crystal, symmetry, case, method, remark, result
SrCuIn3, I4mm, -, DFT-PBEsol, -, unit-cell edge length a 4.518 Å; lattice parameter c 11.84 Å
chalcopyrite copper gallium telluride, No. 122, "arsenic dopant on a gallium site, doped with 25% arsenic", DFT-HSE06, -, unit-cell edge length a 6.105 Å; lattice parameter c 12.15 Å; mean dopant-site bond length (CN = 4) 2.789 Å; relative variation of the volume per atom 2.368 %
Fe10O11, P-1, "Os substituting for Fe (site 3 of 5), 1 in 20", DFT-r2SCAN, not the ground state, unit-cell edge length a 5.100 Å; lattice parameter b 6.652 Å; lattice parameter c 6.854 Å; mean dopant-site bond length (CN = 6) 2.097 Å; relative variation of the volume per atom 0.655 %
triclinic Mg₅S₉SbZn₃, No. 1, dopants far apart, DFT-HSE06, -, unit-cell edge length a 8.857 Å; lattice parameter b 8.870 Å; lattice parameter c 11.26 Å; shortest Sb···Sb pair distance d_min 5.274 Å
trigonal SSe₃Te₂Zr₃, No. 156, "phosphorus dopant on a tellurium site (site 1 of 2), 1 in every 8 substituted", r²SCAN+D3(BJ), -, unit-cell edge length a 3.806 Å; lattice parameter c 19.00 Å; mean dopant-site bond length (CN = 3) 2.551 Å; relative variation of the volume per atom -1.191 %
hexagonal W₃Cr₂N₅ (tungsten chromium nitride), No. 187, -, DFT-r2SCAN, -, unit-cell edge length a 2.800 Å; lattice parameter c 13.81 Å
orthorhombic Ba₃Ir₄Ge₁₆ (barium iridium germanide), No. 69, -, DFT-r2SCAN, -, unit-cell edge length a 9.273 Å; lattice parameter b 9.274 Å; lattice parameter c 22.39 Å
tetragonal MgTi₂O₄ (magnesium titanium oxide), No. 141, "iron dopant on a magnesium site, 1 in every 4 substituted", DFT-r2SCAN, -, unit-cell edge length a 5.983 Å; lattice parameter c 8.519 Å; mean dopant-site bond length (CN = 4) 1.934 Å; relative variation of the volume per atom 0.931 %
Cu2CdGeS2Te2, C2, "Bi substituting for Cd, 1 in 4", DFT-r2SCAN, -, unit-cell edge length a 12.44 Å; lattice parameter b 5.801 Å; lattice parameter c 5.952 Å; mean dopant-site bond length (CN = 4) 2.884 Å; relative variation of the volume per atom 1.566 %
monoclinic CrS₆Sb₂, No. 12, -, r²SCAN+rVV10, -, unit-cell edge length a 15.58 Å; lattice parameter b 3.596 Å; lattice parameter c 7.201 Å; density 4.126 g/cm^3; average nearest-neighbor distance 2.471 Å; conventional unit cell angle β 103.2 degrees
TiTaSi, P31m, "Sb substituting for Si (6-fold site), 1 in 9", DFT-r2SCAN, -, unit-cell edge length a 6.831 Å; lattice parameter c 3.566 Å; mean dopant-site bond length (CN = 6) 2.614 Å; relative variation of the volume per atom 2.389 %
triclinic S₂SnTe₂W, No. 1, "selenium dopant on a sulfur site (site 1 of 4), 1 in every 8 substituted", r²SCAN+D3(BJ), -, unit-cell edge length a 3.603 Å; lattice parameter b 6.368 Å; lattice parameter c 13.48 Å; mean dopant-site bond length (CN = 3) 2.662 Å; relative variation of the volume per atom 0.886 %
HfS₂ (hafnium disulfide), -, "zirconium dopant on a hafnium site in a sheet, 1 in every 16 substituted", DFT-r2SCAN, -, unit-cell edge length a 3.652 Å; vertical height h between the lowest and highest atoms 2.870 Å; mean dopant-site bond length (CN = 6) 2.568 Å; ΔA_atom/A_atom 0.150 %
Zr-Au compound ZrAu₂, -, "(110)-cut slab, with a thickness of about 10 Å", DFT-PBEsol, -, unit-cell edge length a 5.018 Å; lattice parameter b 8.743 Å; average nearest-neighbor distance 2.854 Å; vertical height h between the lowest and highest atoms 7.477 Å
tetragonal ordered Hf₀.₅Ti₀.₅Ga, No. 123, "scandium dopant on a hafnium site, 1 in every 8 substituted", DFT-r2SCAN, -, unit-cell edge length a 4.091 Å; lattice parameter c 4.017 Å; mean dopant-site bond length (CN = 12) 2.880 Å; relative variation of the volume per atom 0.066 %
trigonal Cd₅MgS₅Se, No. 156, "iodine dopant on a selenium site, 1 in every 4 substituted", DFT-r2SCAN, -, unit-cell edge length a 4.186 Å; lattice parameter c 20.53 Å; mean dopant-site bond length (CN = 4) 2.985 Å; relative variation of the volume per atom 1.799 %